{"formula": "HCOOH* dissociating into COOH* and H* on Mo (110) precovered with 1.1 methylbenzene per square nanometre", "case": "1.75 nm² cell", "xc": "harmonic transition-state theory on r2SCAN+rVV10//rev-vdW-DF2", "remark": "the same calculation in rev-vdW-DF2 missed its lab check on clean surfaces' barriers; the barrier may be too high, as the path starts above the reactants' lowest state; any barrier to entering the layer is left out", "log10 of the reaction probability per collision from the gas (300 °C, if the layer doesn't block it)": 0.0}
{"formula": "O loss from adsorbed HCOOH to give CHOH* and O* on Ir(211) after preadsorption of 1.6 C5H5 per nm²", "case": "1.82 nm² cell", "xc": "harmonic transition-state theory on r2SCAN+rVV10//rev-vdW-DF2", "remark": "the same calculation in rev-vdW-DF2 missed its lab check on clean surfaces' barriers; any barrier to entering the layer is left out", "log10 of the reaction probability per collision from the gas (300 °C, if the layer doesn't block it)": -0.1}
{"formula": "elementary step SiH3N(CH3)2* → SiH2N(CH3)2* + H* over Ni/Si-terminated NiSi(111) with 7.8 Ni adatoms per nm²", "case": "1.16 nm² cell", "xc": "harmonic transition-state theory on optB88-vdW//rev-vdW-DF2", "remark": "the same calculation in rev-vdW-DF2 missed its lab check on clean surfaces' barriers; may be too fast, as any rise to the separated fragments isn't counted", "log10 of the reaction probability per collision from the gas (300 °C)": 0.0}
{"formula": "reaction Rh(cod)(Cp)* → Rh(cod)* + (Cp)* on Rh(111) precovered with 7.6 CO per nm²", "case": "1.57 nm² cell, cod: 1,5-cyclooctadiene", "xc": "harmonic transition-state theory on RPBE//rev-vdW-DF2", "remark": "the path may rise further; any barrier to entering the layer is left out; only an estimate, as no saddle converged; may be too fast, as any rise to the separated fragments isn't counted", "log10 of the reaction probability per collision from the gas (300 °C, if the layer doesn't block it)": -11.2}
{"formula": "reaction HCl* → Cl* + H* on Ni-terminated δ-Ni2Si(100) (axes b < a < c) precovered with 3.8 SiCl per nm²", "case": "1.05 nm² cell", "xc": "harmonic transition-state theory on r2SCAN+rVV10//rev-vdW-DF2", "remark": "the same calculation in rev-vdW-DF2 missed its lab check on clean surfaces' barriers; any barrier to entering the layer is left out", "log10 of the reaction probability per collision from the gas (300 °C, if the layer doesn't block it)": 0.0}
{"formula": "dissociation of adsorbed Si3H8 into adsorbed SiH3SiHSiH3 and H on Cl-covered, Si-terminated tetragonal WSi2(112) (8.0 Cl nm⁻²)", "case": "1.24 nm² cell", "xc": "harmonic transition-state theory on rev-vdW-DF2", "remark": "this method missed its lab check on clean surfaces' barriers; the layer has a lower arrangement that the search missed; the surface itself rearranges; counts from the reactant's rearranged layer; the top may be too high, as its layer is in a higher form than the reactant's; may include a further rebuilding of the surface", "log10 of the reaction probability per collision from the gas (300 °C, if the layer doesn't block it)": -15.0}
{"formula": "reaction Ru(C6H6)(chd)* → Ru(C6H6)* + chd* on Ru(0001) precovered with 3.8 NH per nm²", "case": "1.59 nm² cell, chd: 1,3-cyclohexadiene", "xc": "harmonic transition-state theory on RPBE//rev-vdW-DF2", "remark": "only an estimate, as no saddle converged; may be too fast, as any rise to the separated fragments isn't counted", "log10 of the reaction probability per collision from the gas (300 °C, if the layer doesn't block it)": -56.2}
{"formula": "the reaction SiH2Cl2* → SiHCl2* + H* on Si-terminated NiSi2(111) precovered with 1.7 PF3 per nm²", "case": "1.15 nm² cell", "xc": "harmonic transition-state theory on r2SCAN+rVV10//rev-vdW-DF2", "remark": "the same calculation in rev-vdW-DF2 missed its lab check on clean surfaces' barriers", "log10 of the reaction probability per collision from the gas (300 °C, if the layer doesn't block it)": -4.7}
{"formula": "MoOCl4* dissociation to MoCl4* + O* over Si-precovered, Si-terminated Mo3Si(110) (8.9 adatoms/nm²)", "case": "1.35 nm² cell", "xc": "harmonic transition-state theory on optB88-vdW//rev-vdW-DF2", "remark": "the same calculation in rev-vdW-DF2 missed its lab check on clean surfaces' barriers; the surface itself rearranges; only an estimate, as no saddle converged; may be too fast, as any rise to the separated fragments isn't counted", "log10 of the reaction probability per collision from the gas (300 °C)": 0.0}
{"formula": "IrCl3* → IrCl2* + Cl* step on IrSi(011) with Si termination, axes b < a < c, and 8.3 I per nm² preadsorbed", "case": "1.57 nm² cell", "xc": "harmonic transition-state theory on r2SCAN+rVV10//rev-vdW-DF2", "remark": "the same calculation in rev-vdW-DF2 missed its lab check on clean surfaces' barriers; the layer rearranges into a higher form than its reference, and a lower one may exist; any barrier to entering the layer is left out; only an estimate, as no saddle converged; may be too fast, as any rise to the separated fragments isn't counted", "log10 of the reaction probability per collision from the gas (300 °C, if the layer doesn't block it)": 0.0}
{"formula": "AlH2(CH3)* → AlH(CH3)* + H* on Al/Ru-terminated RuAl(110)", "xc": "harmonic transition-state theory on r2SCAN+rVV10//rev-vdW-DF2", "remark": "the same calculation in rev-vdW-DF2 missed its lab check on barriers; the slab's lower magnetic state isn't used", "log10 of the reaction probability per collision from the gas (300 °C)": 0.0}
{"formula": "the reaction Co(iPr-dad)2* → Co(iPr-dad)* + iPr-dad* on Co/Si-terminated CoSi(100) precovered with 0.6 iPr-dad per nm²", "case": "1.56 nm² cell, iPr-dad: 1,4-diisopropyl-1,4-diazabutadiene", "xc": "harmonic transition-state theory on optB88-vdW//rev-vdW-DF2", "remark": "the same calculation in rev-vdW-DF2 missed its lab check on clean surfaces' barriers; close to its periodic image, so may depend on the cell's size; a lower path may have been missed; any barrier to entering the layer is left out; only an estimate, as no saddle converged; may be too fast, as any rise to the separated fragments isn't counted", "log10 of the reaction probability per collision from the gas (300 °C, if the layer doesn't block it)": -6.7}
{"formula": "reaction Rh(CH2CHCH2)(CO)2* → Rh(CH2CHCH2)(CO)* + CO* on Si-terminated MnP-type RhSi(011) (axes b < a < c) precovered with 12.6 H per nm²", "case": "1.58 nm² cell", "xc": "harmonic transition-state theory on rev-vdW-DF2", "remark": "this method missed its lab check on clean surfaces' barriers; the surface itself rearranges; the layer rearranges into a higher form than its reference, and a lower one may exist; no saddle was found on the path; may be too fast, as any rise to the separated fragments isn't counted", "log10 of the reaction probability per collision from the gas (300 °C, if the layer doesn't block it)": -2.7}
{"formula": "reaction NiCp(NO)* → Ni(cyclo[CCHCHCHCH])(NO)* + H* on Al/Ni-terminated NiAl(110) precovered with 22.4 Ni per nm²", "case": "0.94 nm² cell", "xc": "harmonic transition-state theory on RPBE//rev-vdW-DF2", "remark": "the surface itself rearranges; the layer rearranges into a higher form than its reference, and a lower one may exist; may be too fast, as any rise to the separated fragments isn't counted", "log10 of the reaction probability per collision from the gas (300 °C)": 0.0}
{"formula": "the reaction SiHCl3* → SiHCl2* + Cl* on Si-terminated C54-TiSi2(111) precovered with 10.3 Cl per nm²", "case": "1.36 nm² cell", "xc": "harmonic transition-state theory on RPBE//rev-vdW-DF2", "remark": "the layer has a lower arrangement that the search missed; the surface itself rearranges; counts from the reactant's rearranged layer; the top may be too high, as its layer is in a higher form than the reactant's; may include a further rebuilding of the surface", "log10 of the reaction probability per collision from the gas (300 °C, if the layer doesn't block it)": -35.8}
{"formula": "the reaction Mo((CH3)3CN)2(N(CH3)2)2* → Mo(CH3C(CH2)(CH3)N)((CH3)3CN)(N(CH3)2)2* + H* on Si-terminated tetragonal MoSi2(112) precovered with 19.4 Mo per nm²", "case": "1.65 nm² cell", "xc": "harmonic transition-state theory on rev-vdW-DF2", "remark": "this method missed its lab check on clean surfaces' barriers; may be too fast, as any rise to the separated fragments isn't counted", "log10 of the reaction probability per collision from the gas (300 °C)": 0.0}
{"formula": "AlI3* → AlI2* + I* on Cl-precovered, Al-terminated Al3Ta(110) (8.6 Cl/nm²)", "case": "1.4 nm² cell", "xc": "harmonic transition-state theory on rev-vdW-DF2", "remark": "this method missed its lab check on clean surfaces' barriers; the layer has a lower arrangement that the search missed; the surface itself rearranges; counts from the reactant's rearranged layer; may include a further rebuilding of the surface; may be too fast, as any rise to the separated fragments isn't counted", "log10 of the reaction probability per collision from the gas (300 °C, if the layer doesn't block it)": -9.2}
{"formula": "reaction Al(N(CH3)2)3* → Al(N(CH3)2)2* + N(CH3)2* on Al-terminated θ-CuAl2(001) precovered with 2.2 acac per nm²", "case": "1.83 nm² cell, acac: acetylacetonate", "xc": "harmonic transition-state theory on optB88-vdW//rev-vdW-DF2", "remark": "the same calculation in rev-vdW-DF2 missed its lab check on clean surfaces' barriers; the layer has a lower arrangement that the search missed; the surface itself rearranges; the layer rearranges into a higher form than its reference, and a lower one may exist; may be too fast, as any rise to the separated fragments isn't counted", "log10 of the reaction probability per collision from the gas (300 °C, if the layer doesn't block it)": -7.6}
{"formula": "surface reaction Co(CH2CHCH2)(CO)3* → Co(CH2CHCH)(CO)3* + H* on silicon-terminated CoSi2(111) precovered with 2.7 N(CH3)2/nm²", "case": "1.49 nm² cell", "xc": "harmonic transition-state theory on rev-vdW-DF2", "remark": "this method missed its lab check on clean surfaces' barriers; any barrier to entering the layer is left out; may be too fast, as any rise to the separated fragments isn't counted", "log10 of the reaction probability per collision from the gas (300 °C, if the layer doesn't block it)": -1.3}
{"formula": "Al(CH3CH(CH2)CH3)2(MeC(NMe)2)* dissociation to Al(CH3CH(CH2)CH3)(MeC(NMe)2)* + CH3CH(CH2)CH3* on Al/Sc-terminated Al3Sc(111)", "case": "Me-amd: N,N'-dimethylacetamidinate", "xc": "harmonic transition-state theory on rev-vdW-DF2", "remark": "this method missed its lab check on barriers", "log10 of the reaction probability per collision from the gas (300 °C)": -0.8}
{"formula": "SiH2I2* → SiH2I* + I* on F-precovered, Si-terminated NbSi2(10-12) (16.3 F/nm²)", "case": "1.53 nm² cell", "xc": "harmonic transition-state theory on r2SCAN+rVV10//rev-vdW-DF2", "remark": "the same calculation in rev-vdW-DF2 missed its lab check on clean surfaces' barriers; the layer has a lower arrangement that the search missed; the surface itself rearranges; the layer rearranges into a higher form than its reference, and a lower one may exist; may include a further rebuilding of the surface; only an estimate, as no saddle converged", "log10 of the reaction probability per collision from the gas (300 °C, if the layer doesn't block it)": -21.4}
{"formula": "SiH4* → SiH3* + H* on Br-precovered, Si-terminated TaSi2(10-12) (7.9 Br/nm²)", "case": "1.53 nm² cell", "xc": "harmonic transition-state theory on r2SCAN+rVV10//rev-vdW-DF2", "remark": "the same calculation in rev-vdW-DF2 missed its lab check on clean surfaces' barriers; the layer has a lower arrangement that the search missed; the surface itself rearranges; the layer rearranges into a higher form than its reference, and a lower one may exist; may include a further rebuilding of the surface; getting through the layer probably has a higher barrier", "log10 of the reaction probability per collision from the gas (300 °C, if the layer doesn't block it)": -12.1}